formula	symmetry	system	theory	remark	result	expt.
ScZrSnC	P3̄m1	neutral V_C (next to 6 Zr), 32-atom cell, μi = μi(pure element)	r²SCAN	-	E_form 3.36 eV	-
Sc₄Co₂Cu(0001) surface	R3̄m	14.1 Å thick film	SG4	-	DOS within ~0.2 eV of EF 0.802 states/eV per atom	-
Pd₆Bi₅AsSb₂	P1	dopants on mutually distant sites	GGA-PBEsol	-	DOS within ~0.4 eV of EF 0.466 states/eV per atom	-
Ag₂ZnCl₄	I4̄	Au_Zn, 1 out of 5	evGW0@r2SCAN	-	computed widest gap in the density of states around EF 2.348 eV; computed energy gap between occupied and unoccupied states 1.593 eV	-
Bi2O2BrI	-	neutral Bi vacancy (site 1 of 2) in a sheet, 24-atom cell	r²SCAN	-	separation of the outermost nuclei along the surface normal 6.422 angstrom; mean radial displacement of the defect's first coordination shell (positive outward) 0.250 angstrom; maximum displacement of a host atom from its unrelaxed position 0.457 angstrom	-
Co₆Ga₅Ge(010) surface	Cmmm	6.0 Å thick film	HSE	-	computed Eg 0.00 eV	-
HgBiAs	P3m1	-	PET-OMat-S (machine-learned potential)	doubtful: it relaxed to a cell whose proportions differ from the given one's by over 8%	C44 7.49 GPa; VRH Poisson's ratio 0.339; longitudinal sound velocity vl (polycrystalline) 2.090 km/s; polycrystalline shear wave velocity 1.032 km/s; elastic Debye temperature θD 111.5 K	-
LaAuAs(112̄0) surface	P3m1	6.6 Å thick film	r²SCAN	-	computed Eg 0.00 eV	-
RuPt2NiAl4	I4/mmm	-	DFT-LDA	-	DOS within ~0.4 eV of EF 0.344 states/eV per atom	-
Fe5Co6Ga	Immm	-	r²SCAN	doubtful: it includes the strain energy of another functional's geometry	heat of formation -0.24 eV atom⁻¹	-
Mg₂La₃Ag(110) surface	P4/mmm	11.0 Å thick film	HSEsol	-	DOS within ~0.2 eV of EF 0.875 states/eV per atom	-
IrGe2	Fm-3m	neutral Ge vacancy, 24-atom cell	r²SCAN	-	mean radial displacement of the defect's first coordination shell (positive outward) 0.103 angstrom; maximum displacement of a host atom from its unrelaxed position 0.103 angstrom	-
Ca5Pb3	P63/mcm	(10-11) surface, 10.4 Å film	GGA-PBEsol	-	EA 2.24 eV	-
Zr3Pt4Si4	C2/m	-	r2SCAN+SOC	-	DOS within ~0.4 eV of EF 0.307 states/eV per atom	-
Mg3La3Au2In	P31m	Al substituting for Mg, 1 in 9	r²SCAN	-	cell parameter a 7.743 angstrom; cell length c 4.520 angstrom; mean dopant–neighbour distance over the 12 closest atoms 3.290 angstrom; ΔV/V (per-atom volumes) -0.679 %	-
In₂Ga₂Al₃P₇	R3m	-	HSE	-	computed widest gap in the density of states around EF 1.790 eV; computed energy gap between occupied and unoccupied states 1.790 eV	-
MnFe₂Al	F4̄3m	neutral V_Fe (next to 4 Al and 4 Fe), 32-atom cell, μi = μi(pure element)	rMS-RPBEl	doubtful: it includes the strain energy of another functional's geometry	E_form -4.24 eV	-
MgCd₆ZnSe₈	I4̄m2	-	r²SCAN	doubtful: the k-mesh, or the interpolation on it, may be too coarse	cell parameter a 8.585 angstrom; cell length c 12.03 angstrom	-
In₅Ga₃P₄As₄	R3m	Sb_P (site 3 of 4), 1 out of 12	HSE	-	computed widest gap in the density of states around EF 0.633 eV; computed energy gap between occupied and unoccupied states 0.633 eV	-
Fe₅Co₃Pd₂	P4/mmm	-	GGA-PBEsol	without LO-TO splitting	ω_max(Γ) 282 cm⁻¹	-
Sr₃Zn₆Al₃Si₂Ge	C2	-	SevenNet-l3i5 (machine-learned potential)	-	VRH shear modulus G 20.80 GPa; Young's modulus (Voigt–Reuss–Hill average) 55.45 GPa; ω_max(Γ) of the simulation cell 274.3 cm⁻¹; ΔE_mix vs. Imm2 SrZn₂AlSi and Imm2 SrZn₂AlGe -1.938 meV per atom; VRH Poisson's ratio 0.333; longitudinal sound velocity vl (polycrystalline) 4.186 km/s	-
Ru₃NiAl₄	Pmmm	-	r²SCAN	-	DOS within ~0.4 eV of EF 0.516 states/eV per atom	-
Sr₄IrO₆	R3̄c	H_O, 1 out of 24	GGA-PBEsol	-	total spin moment ms of the cell 3 Bohr magnetons; maximum local spin moment 0.425 Bohr magnetons	-
Ag2S	P212121	(001) surface, 10.6 Å film	HSE	-	computed Eg 0.86 eV	bulk Ag2S (P21/c): band gap = 1.1 eV (approximate value)